First-principles data

Task: estimate the r2SCAN result for the Σ11 (554)/(-1-18)[1-10] asymmetric tilt grain boundary in bcc Mo (remark: this method missed its lab check).
Answer: GB energy 2.152 J/m² and V_xs/A 0.28 Å

Q: What does RPBE give for the bcc W Σ3[1-10](774)/(558) ATGB (remark: the same calculation in r2SCAN missed its lab check)?
A: The GB energy is 2.213 J/m².